* ScIn2N3 (No. 156): MGGAC (remark: doubtful) hole mass (harmonic mean over directions) 0.767 m_e
* In3GaSe3S (Cm): r2SCAN+D3(BJ) hole mass (harmonic mean over directions) 0.280 m_e